Calculated properties

| formula | system | functional | remark | Ir 4f7/2 binding energy (referenced to the Fermi level, calibrated to one measured line) [eV] | iridium 4f7/2 core-electron binding energy shift (ΔCEBE) from the same level in the substrate [eV] | initial-state contribution to the Ir 4f7/2 core-level shift relative to the substrate peak [eV] | final-state (screening) contribution to the Ir 4f7/2 binding energy shift from the substrate line [eV] |
|---|---|---|---|---|---|---|---|
| Ir(111) (clean surface) | surface Ir atom (bonded to 9 Ir, and to Cl of the adsorbate; 0.1 Å above the adsorbate-free surface's top heavy atom; one of 2 alike) beside intact adsorbed GaCl3, coverage 0.98 per nm² | r2SCAN ΔSCF on r2SCAN+rVV10 geometries | its lab check passed, but had no case like this; at best metastable, as a reacted form is lower | 60.60 | -0.21 | -0.27 | 0.06 |